C15 ScIr2 (Fd-3m) | rev-vdW-DF2 | unit-cell parameter a: 7.367 angstrom; vs experiment: a = 7.346 Å (C15 Cu2Mg type)
wurtzite BeO (P63mc) | BEEF-vdW (remark: without LO-TO splitting) | highest optical phonon frequency at Γ: 872 cm⁻¹; vs experiment: highest zone-centre phonon 1097 cm⁻¹ (bromellite, Raman)